DFT results

* aqueous species Cu(CH2N5)(OH)⁻, linear, singlet, ligand bound by 1 ring N; ligand, in any protonation state: 5-aminotetrazolate: ωB97M-V/SMD//B3LYP-D4 with no outer waters WBI between Cu and the donor N atom in the ligand ring 0.30, WBI(Cu–OH) 0.29